When C₂N₂Ti₃V (C2/m) is calculated with PET-OMat-S (machine-learned potential), the modulus of rigidity (Hill average) is 180.4 GPa, the E_VRH is 440.4 GPa, the Poisson's ratio (Voigt–Reuss–Hill average) is 0.221, the longitudinal sound velocity vl (polycrystalline) is 9.739 km/s, the polycrystalline shear wave velocity is 5.829 km/s and the Debye temperature derived from elastic moduli is 902.2 K.
When AgAl₂Au₂CuIn₂Te₈ (C2) is calculated with PET-OMAD-S (machine-learned potential), the modulus of rigidity (Hill average) is 16.39 GPa, the E_VRH is 44.24 GPa, the largest normal-mode wavenumber at the simulation cell's Brillouin-zone center is 312.1 cm⁻¹, the energy relative to the composition-weighted average of CuAuInAlTe₄ and AgAuInAlTe₄ in their I4̄ forms is 1.694 meV atom⁻¹, the Poisson's ratio (Voigt–Reuss–Hill average) is 0.350 and the longitudinal sound velocity vl (polycrystalline) is 3.341 km/s.
When ordered BiSbS₁.₅Te₁.₅ (P2/m) is calculated with PET-MAD-S 1.6+D3(BJ) (machine-learned potential), the modulus of rigidity (Hill average) is 11.74 GPa, the E_VRH is 31.17 GPa and the Poisson's ratio (Voigt–Reuss–Hill average) is 0.328.
We ran PET-OMat-S (machine-learned potential) on Pd2Ni3GeSi3 (Amm2) and found that its modulus of rigidity (Hill average) is 37.78 GPa, its E_VRH is 104.8 GPa, its Poisson's ratio (Voigt–Reuss–Hill average) is 0.387, its longitudinal sound velocity vl (polycrystalline) is 5.177 km/s, its polycrystalline shear wave velocity is 2.227 km/s and its Debye temperature derived from elastic moduli is 316.8 K.